{"compound": "Ti on Si's site with added H near the interface of nitrided SiO2 on the polar faces of 4H-SiC", "system": "Si-face 4H-SiC(0001)/nitrided SiO2 interface 1, 3.1 Å on the 4H-SiC side", "method": "HSE06", "remark": "one site in one model; its depth differs with its charge", "net spin magnetic moment in charge state -2 [μ_B]": 1, "highest Hirshfeld atomic spin density, on Ti, q = -2 [μ_B]": 0.82}